Compound, Case, Method, Remark, "log10 D (cm²/s) at 100 °C, E_F at the CBM, with trapping in charge state 0", "log10 D (cm²/s) at 200 °C, E_F at the CBM, with trapping in charge state 0", "log10 D (cm²/s) at 300 °C, E_F at the CBM, with trapping in charge state 0", "log10 D (cm²/s) at 400 °C, E_F at the CBM, with trapping in charge state 0"
low-density amorphous InGaZnO4 (5.53 g/cm³) with an O vacancy, mean value over samples, DD-PBE0 + transition-state theory with r2SCAN prefactors, a learned potential made the glass; not checked against measurements, -32.2, -25.4, -21.0, -17.8